- Ag$_{3}$Au$_{3}$Sn$_{2}$ (R3m, no. 160): revPBE density of states within about 0.2 eV of the Fermi level 0.271 states/eV per atom
- Ta$_{3}$WVC$_{5}$ (Imm2, no. 44): PBEsol formation energy -0.45 eV per atom
- MgI$_{2}$, sheet, uniaxial strain of -0.8% in the sheet plane, transverse to the shortest primitive vector: HSE06@PBE electron affinity 2.35 eV
- TaSbO5 (I4mm): SevenNet-l3i5 (machine-learned potential) volume 18.9 Å³ per atom